Calculated properties

Formula, Symmetry, Case, Functional, E_vac − EF [eV]
HfIr3, Pm-3m, (211) surface, r2SCAN meta-GGA, 4.55